First-principles data

hexagonal Ta5N6 (space group P6_3/mcm, No. 193), interstitial cobalt diffusion by r2SCAN => net Bader charge of the Co atom in the transition state 0.90 e, transition-state cobalt magnetic moment 1.87 μB, relaxation volume at the saddle point 8.7 Å³, d_min(Co-N) at the TS 2.10 Å